Simulation summary

compound; space group; method; remark; result
lanthanum molybdenum carbide (LaMo2C2); I4/mmm; GGA-PBEsol; -; "electronic density of states near the Fermi level (within about 0.4 eV) 0.562 states/eV per atom; maximum zone-centre phonon frequency ω_max of the modelled cell 539.1 cm⁻¹"
Sc2PbGe; Pm; r2SCAN meta-GGA; -; "electronic density of states near the Fermi level (within about 0.4 eV) 0.533 states/eV per atom; maximum zone-centre phonon frequency ω_max of the modelled cell 239.3 cm⁻¹; mixing enthalpy with respect to Cmcm ScPb and Cmcm ScGe 79.78 meV/atom"
Zr3Ti3Mn2CoPd3; Cmm2; GGA-PBEsol; doubtful: it relaxed to a cell whose proportions differ from the given one's by over 8%; "electronic density of states near the Fermi level (within about 0.4 eV) 0.904 states/eV per atom; isotropic shear modulus μ (Hill approximation) 42.86 GPa; VRH Young's modulus 118.5 GPa; maximum zone-centre phonon frequency ω_max of the modelled cell 287.3 cm⁻¹; mixing enthalpy with respect to P4mm ZrTiCoPd and P4mm ZrTiMnPd 8.617 meV/atom; Poisson's ratio ν_H in the Hill approximation 0.382"
Pt2Pd2Mg intermetallic; Immm; r2SCAN meta-GGA; -; electronic density of states near the Fermi level (within about 0.4 eV) 0.881 states/eV per atom